{"compound": "SnTiO3", "system": "neutral Sn vacancy in a sheet, 30-atom cell", "method": "HISS", "remark": "doubtful", "ionization energy [eV]": 6.81}
{"compound": "rhombohedral ZnCd3STe3 (11-20)", "space_group": "R3m", "system": "8.8 Å film", "method": "DFT (LDA)", "ionization energy [eV]": 5.62}
{"compound": "monoclinic Pt3Zr2Se10", "space_group": "C2/m", "system": "freestanding sheet, 1 layer", "method": "HSEsol+SOC", "ionization energy [eV]": 5.66}
{"compound": "Li4SrAs2", "space_group": "R-3m", "system": "(11-20) surface, 8.7 Å film", "method": "mBEEF", "ionization energy [eV]": 4.02}